Calculated properties

With PET-MAD-S 1.6 (machine-learned potential), we obtain for K$_{2}$HfClBr$_{5}$ [I4mm, No. 107] a heat of formation of -2.00 eV atom⁻¹.

With PBEsol, we obtain for CuAg$_{5}$ [Cmmm, No. 65] (+1.5% biaxial strain in the (001) plane) an average volume per atom of 15.9 A^3/atom.

Calculations on COTe [R3m, No. 160] (at 1 GPa) with optB88-vdW yield a lowest optical phonon frequency at Γ (imaginary shown as negative) of 110.8 cm⁻¹.

With r2SCAN, we obtain for BaCaMg2Bi4 [Imma] an average volume per atom of 32.6 A^3/atom.

With SCAN, we obtain for InGaAl2N3P [Imm2] (remark: doubtful: it includes the strain energy of another functional's geometry) an energy relative to the Cm ordering of 4.955 meV atom⁻¹.

Calculations on Nb$_{2}$CSe$_{2}$ [R$\bar{3}$m, No. 166] (started as R-3m) with r2SCAN yield a density of states within about 0.2 eV of the Fermi energy of 0.217 states/eV per atom.

With HSE06, we obtain for Au$_{5}$Cu [P$\bar{6}$2m, No. 189] (remark: doubtful: it includes the strain energy of another functional's geometry) a heat of formation of -0.01 eV atom⁻¹.

Calculations on SrAg$_{2}$SnS$_{3}$Se [P2, No. 3] with GW (G0W0@r2SCAN) yield an energy at which optical absorption first reaches 10 per micrometre of 2.906 eV, a reflectivity R(λ = 589 nm) of 21.55 %, an index of refraction at 589 nm of 2.732, an imaginary part of the refractive index at 589 nm of 0.019, an index of refraction at 193 nm of 2.358 and an imaginary part of the refractive index at 193 nm of 1.689.

With PET-MAD-S 1.6 (machine-learned potential), we obtain for HfTiP [P$\bar{6}$2m, No. 189] a heat of formation of -1.18 eV atom⁻¹.

With r2SCAN, we obtain for Ca2Cu2BiSb [P-4m2] an average volume per atom of 23.6 A^3/atom.

Calculations on TiRuSi [P-62m] with PBEsol yield a density of states within about 0.2 eV of the Fermi energy of 0.647 states/eV per atom.

With HSE06, we obtain for MgCdCo$_{2}$O$_{4}$ [Cmmm, No. 65] (remark: doubtful: it includes the strain energy of another functional's geometry) a heat of formation of -1.69 eV atom⁻¹.